| Crystal | Space group | System | Method | Conduction band minimum below the vacuum level [eV] |
|---|---|---|---|---|
| InGaO3 | R-3 | (0001) surface, 18.8 Å film | revPBE | 4.19 |